Calculated properties

Nb<sub>2</sub>AcRbO<sub>7</sub> (P4/mmm) was studied in DFT-r2SCAN, where its splitting of the top two valence bands equals 0.00 eV.
HoLaK<sub>2</sub>S<sub>4</sub> (P2/m) was studied in r2SCAN+rVV10, where its splitting of the top two valence bands equals 0.00 eV.
Within DFT-r2SCAN, ScK<sub>3</sub>Si<sub>2</sub>O<sub>7</sub> (P6<sub>3</sub>/mmc) is found to have a splitting of the top two valence bands of 0.00 eV.
PuSrCs<sub>2</sub>O<sub>6</sub> (Fm-3m) was studied in DFT-r2SCAN, where its splitting of the top two valence bands equals 0.00 eV.
Within DFT-r2SCAN, CaHfGe2O7 (C2) is found to have a splitting of the top two valence bands of 0.16 eV.
Within DFT-r2SCAN, GaLiNa<sub>2</sub>P<sub>2</sub> (Cmce) is found to have a splitting of the top two valence bands of 0.06 eV.
Within DFT-r2SCAN, Mo<sub>2</sub>ZnO<sub>7</sub> (P2<sub>1</sub>) is found to have a splitting of the top two valence bands of 0.00 eV.
TlBaBr3 (Cmcm) was studied in r2SCAN+rVV10, where its splitting of the top two valence bands equals 0.09 eV.
Rb2NaScI6 (Fm-3m) was studied in r2SCAN+rVV10, where its splitting of the top two valence bands equals 0.00 eV.
Tl3TiSb3S8 (R-3m) was studied in r2SCAN+rVV10, where its splitting of the top two valence bands equals 0.02 eV.
HgMg<sub>2</sub>Rb<sub>3</sub>Cl<sub>9</sub> (P-3m1) was studied in r2SCAN+rVV10, where its splitting of the top two valence bands equals 0.00 eV.
C<sub>14</sub>H<sub>19</sub>NO<sub>4</sub> (P-1) was studied in r2SCAN+rVV10, where its splitting of the top two valence bands equals 0.00 eV.
CsRbI<sub>2</sub>O<sub>6</sub> (Pm) was studied in DFT-r2SCAN, where its splitting of the top two valence bands equals 0.60 eV.
Within DFT-r2SCAN, HfRaTeO<sub>6</sub> (P-31c) is found to have a splitting of the top two valence bands of 0.14 eV.
Within r2SCAN+rVV10, CuAg<sub>2</sub>Br<sub>2</sub>Cl (Cmc2<sub>1</sub>) is found to have a splitting of the top two valence bands of 0.25 eV.
CsV<sub>3</sub>O<sub>12</sub>Se<sub>2</sub> (P6<sub>3</sub>) was studied in DFT-r2SCAN, where its splitting of the top two valence bands equals 0.00 eV.
Within r2SCAN+rVV10, InLiKBr<sub>3</sub> (P2<sub>1</sub>/m) is found to have a splitting of the top two valence bands of 0.33 eV.
Within r2SCAN+rVV10, Ag<sub>2</sub>BaSiTe<sub>2</sub>S<sub>2</sub> (C2) is found to have a splitting of the top two valence bands of 1.57 eV.
Within DFT-r2SCAN, Ti<sub>2</sub>CaBa<sub>3</sub>O<sub>8</sub> (P-3m1) is found to have a splitting of the top two valence bands of 0.00 eV.
Within DFT-r2SCAN, ZnCdNa<sub>4</sub>Si<sub>4</sub>O<sub>12</sub> (C2) is found to have a splitting of the top two valence bands of 0.00 eV.
BaBOF<sub>3</sub> (P2<sub>1</sub>/c) was studied in DFT-r2SCAN, where its splitting of the top two valence bands equals 0.00 eV.
AlAgLa<sub>2</sub>Se<sub>5</sub> (Cmc2<sub>1</sub>) was studied in r2SCAN+rVV10, where its splitting of the top two valence bands equals 0.00 eV.
Within r2SCAN+rVV10, CeTl<sub>4</sub>Te<sub>4</sub> (C2/m) is found to have a splitting of the top two valence bands of 0.19 eV.
Sr3(PO4)2 (Cmce) was studied in DFT-r2SCAN, where its splitting of the top two valence bands equals 0.00 eV.
K2NaHTe (P4/mmm) was studied in r2SCAN+rVV10, where its splitting of the top two valence bands equals 0.18 eV.
BiOF (bismuth oxyfluoride) (Pnma) was studied in r2SCAN+rVV10, where its splitting of the top two valence bands equals 0.00 eV.
Within r2SCAN+rVV10, Ca3AlAs3 (Cmce) is found to have a splitting of the top two valence bands of 0.00 eV.
cesium zinc fluoride (Cs2ZnF4) (I4/mmm) was studied in DFT-r2SCAN, where its splitting of the top two valence bands equals 0.07 eV.
Mo<sub>2</sub>RuSe<sub>4</sub> (P1) was studied in DFT-r2SCAN, where its splitting of the top two valence bands equals 0.03 eV.
RbH2PO3 (P21/c) was studied in DFT-r2SCAN, where its splitting of the top two valence bands equals 0.00 eV.
HfSr<sub>6</sub>O<sub>8</sub> (Fm-3m) was studied in DFT-r2SCAN, where its splitting of the top two valence bands equals 0.00 eV.
NiMgY<sub>2</sub>O<sub>6</sub> (P2<sub>1</sub>/c) was studied in r2SCAN+U, where its splitting of the top two valence bands equals 0.01 eV.